DFT results

When the gas-phase reaction CH3CH(CH3)CH2CH(CH3)CH3 → CH3CH(CH2)CH3 + CH3CHCH3 is calculated with a collision-limit estimate on r²SCAN-D4//PBE0-D3(BJ) with Lindemann falloff (remark: not checked against measurements), the log10 of an upper bound on the rate constant in s⁻¹ (300 °C, in 100 Pa of N2) is -7.7. When the gas-phase reaction RhI3 → RhI2 + I is calculated with a collision-limit estimate on ωB97M(2)//PBE0-D3(BJ) with Lindemann falloff (remark: not checked against measurements; a ground state's spin is unsure; the products need a change of spin), the log10 of an upper bound on the rate constant in s⁻¹ (300 °C, in 100 Pa of N2) is -5.2. We ran a collision-limit estimate on ωB97M(2)//PBE0-D3(BJ) with Lindemann falloff on the gas-phase reaction cyclo[CH2CHCHCH2CHCHCHCH] → cyclo[CH2CHCHCHCHCHCHCH] + H (remark: not checked against measurements) and found that its log10 of an upper bound on the rate constant in s⁻¹ (300 °C, in 100 Pa of N2) is -12.0. When the gas-phase reaction Mo((CH3)3CN)2Cl2 → Mo((CH3)3CN)Cl2 + (CH3)3CN is calculated with a collision-limit estimate on r²SCAN-D4//PBE0-D3(BJ) with Lindemann falloff (remark: not checked against measurements; a species has a lower, rearranged form), the log10 of an upper bound on the rate constant in s⁻¹ (300 °C, in 100 Pa of N2) is -18.0. When the gas-phase reaction AlHBr2 → AlHBr + Br is calculated with a collision-limit estimate on r²SCAN-D4//PBE0-D3(BJ) with Lindemann falloff (remark: not checked against measurements), the log10 of an upper bound on the rate constant in s⁻¹ (300 °C, in 100 Pa of N2) is -24.6. When the gas-phase reaction CH3C(CH2)NCCH2 → CH3CCH2 + CH2CN is calculated with a collision-limit estimate on ωB97M-V//PBE0-D3(BJ) with Lindemann falloff (remark: not checked against measurements), the log10 of an upper bound on the rate constant in s⁻¹ (300 °C, in 100 Pa of N2) is -5.8. We ran a collision-limit estimate on ωB97M-V//PBE0-D3(BJ) with Lindemann falloff on the gas-phase reaction Ru(CH2CHCH2)2(cod) → Ru(CH2CHCH2)2 + cod (cod: 1,5-cyclooctadiene) (remark: not checked against measurements; unsure, as CCSD(T) disagrees; a ground state's spin is unsure) and found that its log10 of an upper bound on the rate constant in s⁻¹ (300 °C, in 100 Pa of N2) is 0.8. We ran a collision-limit estimate on PBE0-D3(BJ) with Lindemann falloff on the gas-phase reaction CHCCHCHCHO → CHCCHCHCO + H (remark: not checked against measurements) and found that its log10 of an upper bound on the rate constant in s⁻¹ (300 °C, in 100 Pa of N2) is -12.4.